First-principles data

Formula; Space group; System; Theory; Remark; E_form [eV]
Co₂LaY; Amm2; neutral Co self-interstitial, 28-atom cell, from the pure elements; r²SCAN; doubtful; -0.7
ordered Ga₀.₅Al₀.₅As₀.₅Sb₀.₅; P3m1; neutral Al vacancy (next to 3 As and 1 Sb), 36-atom cell, from the pure elements; r2SCAN+rVV10; doubtful: it includes the strain energy of another functional's geometry; 3.7